compound  space group  case  theory  calculated widest gap in the density of states around E$_{F}$ [eV]  calculated HOMO-LUMO gap [eV]
LuScSi$_{2}$O$_{7}$  #5  calcium on the scandium site, 1-in-4 replacement  PBE  4.545  0.000